Calculated properties

## Pb₆Se₂SBr₆ in #12
rev-vdW-DF2 results
hole mass (harmonic mean over directions): 0.528 m_e